Simulation summary

Calculations on Pd4Cu2Zn3 (space group P-3m1) with r2SCAN meta-GGA yield a Bader partial charge averaged over Pd sites of -0.40 e, a Bader partial charge averaged over Cu sites of 0.17 e and a Bader partial charge averaged over Zn sites of 0.42 e. With r2SCAN meta-GGA, we obtain for NbPtB (space group Cmcm) a Bader partial charge averaged over Nb sites of 1.53 e, a Bader partial charge averaged over Pt sites of -0.78 e and a Bader partial charge averaged over B sites of -0.75 e. With r2SCAN meta-GGA, we obtain for YSc2Mg (space group I4/mmm) a Bader partial charge averaged over Mg sites of -0.72 e. With r2SCAN meta-GGA, we obtain for SrCuP (space group P6_3/mmc) a Bader partial charge averaged over Sr sites of 1.42 e, a Bader partial charge averaged over Cu sites of -0.06 e and a Bader partial charge averaged over P sites of -1.35 e. With r²SCAN+rVV10, we obtain for Bi4MnTe7 (space group C2/m) a Bader partial charge averaged over Bi sites of 0.80 e, a Bader partial charge averaged over Mn sites of 1.00 e and a Bader partial charge averaged over Te sites of -0.60 e. With r2SCAN meta-GGA, we obtain for MgPtZn3 (space group Cmcm) a Bader partial charge averaged over Mg sites of 1.54 e, a Bader partial charge averaged over Pt sites of -1.50 e and a Bader partial charge averaged over Zn sites of -0.01 e. Calculations on Mg4Pt (space group Pbam) with r2SCAN meta-GGA yield a Bader partial charge averaged over Mg sites of 1.21 e and a Bader partial charge averaged over Pt sites of -4.84 e. With r²SCAN+rVV10, we obtain for Zn2(O2)F4 (space group C2/m) a Bader partial charge averaged over Zn sites of 1.51 e, a Bader partial charge averaged over O sites of 0.00 e and a Bader partial charge averaged over F sites of -0.75 e. With r2SCAN meta-GGA, we obtain for Nb2V4C3S3 (space group C2/c) a Bader partial charge averaged over Nb sites of 1.64 e, a Bader partial charge averaged over V sites of 1.42 e, a Bader partial charge averaged over C sites of -1.82 e and a Bader partial charge averaged over S sites of -1.18 e. With r2SCAN meta-GGA, we obtain for Rb2SrCd2O4 (space group C2/m) a Bader partial charge averaged over Rb sites of 0.81 e, a Bader partial charge averaged over Sr sites of 1.57 e, a Bader partial charge averaged over Cd sites of 1.04 e and a Bader partial charge averaged over O sites of -1.32 e. Calculations on HfZr2Ni3PdAs4 (space group Pm) with r2SCAN meta-GGA yield a Bader partial charge averaged over Hf sites of 1.69 e, a Bader partial charge averaged over Zr sites of 1.63 e, a Bader partial charge averaged over Ni sites of -0.19 e, a Bader partial charge averaged over Pd sites of -0.59 e and a Bader partial charge averaged over As sites of -0.95 e. With r2SCAN meta-GGA, we obtain for ThPtGa (space group P-62m) a Bader partial charge averaged over Th sites of 1.80 e, a Bader partial charge averaged over Pt sites of -1.78 e and a Bader partial charge averaged over Ga sites of -0.02 e. Calculations on MgPt7Sn2P2 (space group I4/mmm) with r2SCAN meta-GGA yield a Bader partial charge averaged over Mg sites of 1.67 e, a Bader partial charge averaged over Pt sites of -0.57 e, a Bader partial charge averaged over Sn sites of 0.83 e and a Bader partial charge averaged over P sites of 0.34 e. With r2SCAN meta-GGA, we obtain for TiNb3Al4 (space group Pmn2_1) a Bader partial charge averaged over Ti sites of 0.90 e, a Bader partial charge averaged over Nb sites of -0.10 e and a Bader partial charge averaged over Al sites of -0.15 e. With r²SCAN+U, we obtain for Rb2KMnO4 (space group Imm2) a Bader partial charge averaged over Rb sites of 0.85 e, a Bader partial charge averaged over K sites of 0.86 e, a Bader partial charge averaged over Mn sites of 1.94 e and a Bader partial charge averaged over O sites of -1.13 e. With r2SCAN meta-GGA, we obtain for Au5In2Ga (space group P1) a Bader partial charge averaged over Au sites of -0.46 e, a Bader partial charge averaged over In sites of 0.82 e and a Bader partial charge averaged over Ga sites of 0.65 e.